DFT results

| Crystal | Space group | measured | Functional | CBM effective mass [m_e] |
|---|---|---|---|---|
| strontium orthoborate (Sr₃(BO₃)₂) | R3̄c | - | DFT-r2SCAN | 0.48 |
| ordered NaGeAs₀.₅P₀.₅ | R3m | - | DFT-PBE | 0.26 |
| LiNbO3-type zinc tin trioxide | - | - | DFT-r2SCAN | 0.23 |
| Ca3Sb2I6 | R-3m | - | DFT-r2SCAN | 0.17 |
| ordered Hg₀.₅Zn₀.₅I₂ | I4̄ | - | DFT-r2SCAN | 0.43 |
| Pb₂GeS₄ | C2/c | - | r2SCAN+rVV10 | 0.99 |
| CsGeAs₃O₆ | R3m | - | DFT-r2SCAN | 0.50 |
| AlSbO4 | P2/c | - | DFT-r2SCAN | 0.34 |
| GaS | Pnnm | - | DFT-r2SCAN | 0.71 |
| KInCl₂ | Cmcm | - | r2SCAN+rVV10 | 0.40 |
| BaIn₂Br₄ | Pmmn | - | r2SCAN+rVV10 | 0.60 |
| tungstia (WO₃) | Cmcm | WO3 (P21/c): electron mass = 0.9 m_e (298 K, approximate value) | r2SCAN+D4 | 0.33 |
| Mo2TeSe3 | P3m1 | - | DFT-r2SCAN | 0.66 |
| CsSbO₂ | C2/c | - | DFT-r2SCAN | 1.13 |
| YAlGeO₅ | Pbam | - | DFT-r2SCAN | 0.52 |
| Tl₅O₂Cl | Pm | - | DFT-r2SCAN | 0.31 |